Calculated properties

## In4Te4SeS (space group Pc)
r2SCAN+rVV10 results
DOS effective mass of electrons mde: 0.17 mₑ
minimum directional electron effective mass: 0.17 mₑ
m*e along the heaviest axis: 0.19 mₑ
vertical energy gap from the conduction band edge to the next band up: 0.19 eV
DOS effective mass md* for holes: 1.06 mₑ
hole effective mass in the lightest direction: 0.40 mₑ

## rhombohedral InAl3P4 (space group R3m)
r2SCAN+rVV10 results
DOS effective mass of electrons mde: 0.82 mₑ
minimum directional electron effective mass: 0.34 mₑ
m*e along the heaviest axis: 0.38 mₑ
vertical energy gap from the conduction band edge to the next band up: 0.75 eV
DOS effective mass md* for holes: 1.79 mₑ
hole effective mass in the lightest direction: 0.50 mₑ

## tetragonal Bi5O4S2Cl3 (space group I4mm)
r2SCAN+rVV10 results
DOS effective mass of electrons mde: 0.93 mₑ
minimum directional electron effective mass: 0.18 mₑ
vertical energy gap from the conduction band edge to the next band up: 0.38 eV
DOS effective mass md* for holes: 0.66 mₑ
hole effective mass in the lightest direction: 0.11 mₑ
vertical energy spacing from the valence band edge to the next band below: 0.73 eV

## orthorhombic LiBaSb (space group Pnma)
r2SCAN+rVV10 results
DOS effective mass of electrons mde: 0.59 mₑ
minimum directional electron effective mass: 0.28 mₑ
m*e along the heaviest axis: 1.11 mₑ
vertical energy gap from the conduction band edge to the next band up: 0.41 eV
DOS effective mass md* for holes: 0.62 mₑ
hole effective mass in the lightest direction: 0.36 mₑ

## trigonal SrCd2Sb2 (space group P-3m1)
DFT-r2SCAN results
DOS effective mass of electrons mde: 0.35 mₑ
minimum directional electron effective mass: 0.09 mₑ
m*e along the heaviest axis: 2.54 mₑ
vertical energy gap from the conduction band edge to the next band up: 1.14 eV
DOS effective mass md* for holes: 0.58 mₑ
hole effective mass in the lightest direction: 0.25 mₑ

## tetragonal K2MnAsCl (space group P4/nmm)
r2SCAN+rVV10 results
DOS effective mass of electrons mde: 0.35 mₑ
minimum directional electron effective mass: 0.37 mₑ
m*e along the heaviest axis: 0.38 mₑ
vertical energy gap from the conduction band edge to the next band up: 0.60 eV
DOS effective mass md* for holes: 2.57 mₑ
hole effective mass in the lightest direction: 0.53 mₑ

## barium monoferrite (BaFe2S4)
DFT-r2SCAN results
DOS effective mass of electrons mde: 6.90 mₑ
minimum directional electron effective mass: 2.97 mₑ
m*e along the heaviest axis: 3.05 mₑ
vertical energy gap from the conduction band edge to the next band up: 0.10 eV
DOS effective mass md* for holes: 6.78 mₑ
hole effective mass in the lightest direction: 0.77 mₑ

## orthorhombic TlSn4SbO12 (space group P2_12_12)
DFT-r2SCAN results
DOS effective mass of electrons mde: 0.19 mₑ
minimum directional electron effective mass: 0.19 mₑ
m*e along the heaviest axis: 0.20 mₑ
vertical energy gap from the conduction band edge to the next band up: 1.76 eV
DOS effective mass md* for holes: 10.91 mₑ
hole effective mass in the lightest direction: 3.55 mₑ

## trigonal Cs2Tl2V2O7 (space group P-3m1)
DFT-r2SCAN results
DOS effective mass of electrons mde: 3.72 mₑ
minimum directional electron effective mass: 1.09 mₑ
m*e along the heaviest axis: 42.26 mₑ
vertical energy gap from the conduction band edge to the next band up: 0.00 eV
DOS effective mass md* for holes: 0.78 mₑ
hole effective mass in the lightest direction: 0.59 mₑ

## Hg2GeSe4 (space group I-42m)
r2SCAN+rVV10 results
DOS effective mass of electrons mde: 0.13 mₑ
minimum directional electron effective mass: 0.10 mₑ
m*e along the heaviest axis: 0.24 mₑ
vertical energy gap from the conduction band edge to the next band up: 1.61 eV
DOS effective mass md* for holes: 1.12 mₑ
hole effective mass in the lightest direction: 0.66 mₑ

## GaTeI (space group P21/c)
r2SCAN+D4 results
DOS effective mass of electrons mde: 0.95 mₑ
smallest vertical gap to the next band up among states near the conduction band edge: 0.00 eV
minimum directional electron effective mass: 0.47 mₑ
m*e along the heaviest axis: 2.06 mₑ
vertical energy gap from the conduction band edge to the next band up: 0.42 eV
DOS effective mass md* for holes: 1.90 mₑ

## orthorhombic Cs3Mn2GeCl9 (space group Amm2)
r2SCAN+rVV10 results
DOS effective mass of electrons mde: 1.65 mₑ
minimum directional electron effective mass: 0.46 mₑ
m*e along the heaviest axis: 2.99 mₑ
vertical energy gap from the conduction band edge to the next band up: 0.04 eV
DOS effective mass md* for holes: 0.57 mₑ
hole effective mass in the lightest direction: 0.18 mₑ

## trigonal Y2GeI2 (space group P-3m1)
r2SCAN+rVV10 results
DOS effective mass of electrons mde: 1.18 mₑ
minimum directional electron effective mass: 0.26 mₑ
m*e along the heaviest axis: 1.35 mₑ
vertical energy gap from the conduction band edge to the next band up: 2.61 eV
DOS effective mass md* for holes: 1.98 mₑ
hole effective mass in the lightest direction: 0.66 mₑ

## tetragonal Ba2CdSi2O7 (space group P-42_1m)
DFT-r2SCAN results
DOS effective mass of electrons mde: 0.49 mₑ
minimum directional electron effective mass: 0.45 mₑ
m*e along the heaviest axis: 0.60 mₑ
vertical energy gap from the conduction band edge to the next band up: 1.74 eV
DOS effective mass md* for holes: 2.94 mₑ
hole effective mass in the lightest direction: 1.62 mₑ

## orthorhombic CdSnI4 (space group Pmma)
DFT-r2SCAN results
DOS effective mass of electrons mde: 0.64 mₑ
minimum directional electron effective mass: 0.10 mₑ
m*e along the heaviest axis: 2.15 mₑ
vertical energy gap from the conduction band edge to the next band up: 0.37 eV
DOS effective mass md* for holes: 0.77 mₑ
hole effective mass in the lightest direction: 0.23 mₑ

## trigonal Mg2In2S5 (space group P-3m1)
DFT-r2SCAN results
DOS effective mass of electrons mde: 0.23 mₑ
minimum directional electron effective mass: 0.23 mₑ
m*e along the heaviest axis: 0.27 mₑ
vertical energy gap from the conduction band edge to the next band up: 0.88 eV
r²SCAN hole DOS mass mdh: 5.75 mₑ
hole effective mass in the lightest direction: 1.70 mₑ

## Ca2Mn4As3P (space group P-3m1)
r2SCAN+rVV10 results
DOS effective mass of electrons mde: 2.67 mₑ
minimum directional electron effective mass: 1.06 mₑ
m*e along the heaviest axis: 1.24 mₑ
vertical energy gap from the conduction band edge to the next band up: 0.00 eV
DOS effective mass md* for holes: 0.87 mₑ
hole effective mass in the lightest direction: 0.34 mₑ

## rhombohedral RbI2Cl (space group R3m)
r2SCAN+rVV10 results
DOS effective mass of electrons mde: 1.99 mₑ
minimum directional electron effective mass: 0.45 mₑ
m*e along the heaviest axis: 2.60 mₑ
vertical energy gap from the conduction band edge to the next band up: 3.43 eV
DOS effective mass md* for holes: 3.60 mₑ
hole effective mass in the lightest direction: 0.90 mₑ

## CdSnTeO6 (space group P312)
r2SCAN+rVV10 results
DOS effective mass of electrons mde: 0.27 mₑ
minimum directional electron effective mass: 0.26 mₑ
m*e along the heaviest axis: 0.30 mₑ
vertical energy gap from the conduction band edge to the next band up: 4.27 eV
DOS effective mass md* for holes: 6.00 mₑ
hole effective mass in the lightest direction: 2.02 mₑ

## α-ZrNCl
DFT-r2SCAN results
DOS effective mass of electrons mde: 1.57 mₑ
minimum directional electron effective mass: 0.36 mₑ
vertical energy gap from the conduction band edge to the next band up: 1.23 eV
DOS effective mass md* for holes: 1.54 mₑ
hole effective mass in the lightest direction: 0.38 mₑ
vertical energy spacing from the valence band edge to the next band below: 0.99 eV

## trigonal Li2ThN2 (space group P-3m1)
r2SCAN+rVV10 results
DOS effective mass of electrons mde: 3.07 mₑ
minimum directional electron effective mass: 0.94 mₑ
m*e along the heaviest axis: 0.98 mₑ
vertical energy gap from the conduction band edge to the next band up: 1.80 eV
DOS effective mass md* for holes: 1.32 mₑ
hole effective mass in the lightest direction: 0.83 mₑ

## trigonal PTeI (space group P3m1)
DFT-r2SCAN results
DOS effective mass of electrons mde: 1.31 mₑ
minimum directional electron effective mass: 0.29 mₑ
m*e along the heaviest axis: 0.55 mₑ
vertical energy gap from the conduction band edge to the next band up: 0.73 eV
DOS effective mass md* for holes: 2.64 mₑ
hole effective mass in the lightest direction: 0.39 mₑ

## Te2S (space group C2)
DFT-r2SCAN results
DOS effective mass of electrons mde: 0.42 mₑ
minimum directional electron effective mass: 0.30 mₑ
m*e along the heaviest axis: 0.83 mₑ
vertical energy gap from the conduction band edge to the next band up: 0.48 eV
DOS effective mass md* for holes: 2.12 mₑ
hole effective mass in the lightest direction: 0.21 mₑ

## monoclinic Sb4(AsO4)3(PO4) (space group P2_1/m)
DFT-r2SCAN results
DOS effective mass of electrons mde: 3.74 mₑ
minimum directional electron effective mass: 0.72 mₑ
m*e along the heaviest axis: 10.33 mₑ
vertical energy gap from the conduction band edge to the next band up: 0.02 eV
DOS effective mass md* for holes: 2.53 mₑ
hole effective mass in the lightest direction: 0.51 mₑ